{"formula": "Hf2TiNbN4", "sg": "P2/m, #10", "xc": "r²SCAN", "electronic DOS in a window of about ±0.2 eV centered on the Fermi energy [states/eV per atom]": 0.382}
{"formula": "BeCu2", "sg": "I4/mmm, #139", "xc": "r²SCAN", "electronic DOS in a window of about ±0.2 eV centered on the Fermi energy [states/eV per atom]": 0.249, "unscreened plasma energy averaged over polarisation directions [eV]": 8.713, "in-plane Drude plasma frequency [eV]": 9.105, "Drude ħω_p (c-axis component) [eV]": 7.870, "(ρλ)_avg over directions [10⁻¹⁶ Ω m²]": 7.196, "in-plane ρ0 × λ (⊥ c) [10⁻¹⁶ Ω m²]": 6.575}
{"formula": "Mg3Cu2In", "sg": "P4/mmm, #123", "xc": "SG4", "electronic DOS in a window of about ±0.2 eV centered on the Fermi energy [states/eV per atom]": 0.331}
{"formula": "WOBr3", "sg": "C2/m", "case": "-2% uniaxial strain along [100]", "xc": "r²SCAN", "electronic DOS in a window of about ±0.2 eV centered on the Fermi energy [states/eV per atom]": 0.864}
{"formula": "SrAu2ZnSn", "sg": "I-4m2, #119", "xc": "LDA", "electronic DOS in a window of about ±0.2 eV centered on the Fermi energy [states/eV per atom]": 0.498}
{"formula": "SiGe4C", "sg": "P3m1, #156", "xc": "LDA+SOC", "electronic DOS in a window of about ±0.2 eV centered on the Fermi energy [states/eV per atom]": 0.088}
{"formula": "CaAgIn", "sg": "I4/mmm", "case": "on the lattice of CaMgIn", "xc": "GGA-PBEsol", "electronic DOS in a window of about ±0.2 eV centered on the Fermi energy [states/eV per atom]": 0.603, "unscreened plasma energy averaged over polarisation directions [eV]": 4.892, "in-plane Drude plasma frequency [eV]": 5.421, "Drude ħω_p (c-axis component) [eV]": 3.607, "(ρλ)_avg over directions [10⁻¹⁶ Ω m²]": 13.76, "in-plane ρ0 × λ (⊥ c) [10⁻¹⁶ Ω m²]": 11.81}
{"formula": "MnAs2", "sg": "Pnnm, #58", "xc": "HSE", "electronic DOS in a window of about ±0.2 eV centered on the Fermi energy [states/eV per atom]": 0.212, "spin polarization near the Fermi level [%]": 34.87, "largest single-site spin moment (m_max) [Bohr magnetons]": 4.434}
{"formula": "IrPt", "sg": "R-3m, #166", "xc": "TPSS", "electronic DOS in a window of about ±0.2 eV centered on the Fermi energy [states/eV per atom]": 1.339, "average band velocity magnitude at EF [10⁵ m/s]": 4.822}
{"formula": "BaSrPtZn", "sg": "R3m, #160", "xc": "r2SCAN+D3(BJ)-ATM", "electronic DOS in a window of about ±0.2 eV centered on the Fermi energy [states/eV per atom]": 0.609}
{"formula": "SrYPtGa", "sg": "Amm2", "case": "on the lattice of CaYPtGa", "xc": "GGA-PBEsol", "electronic DOS in a window of about ±0.2 eV centered on the Fermi energy [states/eV per atom]": 0.857, "average band velocity magnitude at EF [10⁵ m/s]": 2.848, "unscreened plasma energy averaged over polarisation directions [eV]": 3.304, "(ρλ)_avg over directions [10⁻¹⁶ Ω m²]": 17.13}
{"formula": "Ta3W5", "sg": "Im-3m", "xc": "optB88-vdW", "electronic DOS in a window of about ±0.2 eV centered on the Fermi energy [states/eV per atom]": 0.487}
{"formula": "ditantalum silicide", "sg": "I4/mcm, #140", "case": "under biaxial strain of -1.2% in the (110) plane", "xc": "optB86b-vdW", "electronic DOS in a window of about ±0.2 eV centered on the Fermi energy [states/eV per atom]": 0.550}
{"formula": "Ag2RuBr6", "sg": "Fm-3m", "xc": "LDA", "remark": "not the ground state", "electronic DOS in a window of about ±0.2 eV centered on the Fermi energy [states/eV per atom]": 0.723, "spin polarization near the Fermi level [%]": -18.65, "largest single-site spin moment (m_max) [Bohr magnetons]": 0.795}
{"formula": "Li3Ga", "sg": "Fm-3m, #225", "xc": "r²SCAN", "electronic DOS in a window of about ±0.2 eV centered on the Fermi energy [states/eV per atom]": 0.371, "average band velocity magnitude at EF [10⁵ m/s]": 8.690, "unscreened plasma energy averaged over polarisation directions [eV]": 6.916, "(ρλ)_avg over directions [10⁻¹⁶ Ω m²]": 9.298}
{"formula": "ScAu2Sn", "sg": "I4/mmm, #139", "xc": "LDA", "electronic DOS in a window of about ±0.2 eV centered on the Fermi energy [states/eV per atom]": 0.366, "average band velocity magnitude at EF [10⁵ m/s]": 8.627}